First-principles data

Al2Te5 in Cmc21, +1% biaxial strain in the (001) plane
functional: r2SCAN+D3(BJ)
lowest optical phonon at the zone centre (negative if imaginary): 17.42 cm⁻¹

monoclinic GaAlN2 in #8, +2.25% uniaxial strain along [100]
functional: PBEsol
energy relative to the unstrained cell: 4.814 meV/atom
uniaxial stress, positive in tension: 6.285 GPa

monoclinic PtTeF2 in #11
functional: r2SCAN+rVV10
formation energy: -1.25 eV/atom

LiCdInSe3 in Cm
functional: PBEsol
computed band gap: 1.05 eV

trigonal Cu2Ga2S3Te in #156
functional: rVV10
remark: without LO-TO splitting
highest zone-center phonon frequency: 254 cm-1

α-stannous sulfide, at 3 GPa
functional: r2SCAN+rVV10
computed smallest direct gap: 0.908 eV
observed: SnS (orthorhombic, Pnma) at ambient pressure: smallest direct gap 1.3 eV (approximate)

1T-ZrTe2 in P-3m1, +4.5% uniaxial strain along [1-100]
functional: r2SCAN+D3(BJ)
volume: 31.6 Å³/atom

orthorhombic GaAl3Sb3As in #25, +1.5% biaxial strain in the (100) plane, other dimensions held
functional: PBE0-1/3
remark: without LO-TO splitting
highest zone-center phonon frequency: 347 cm-1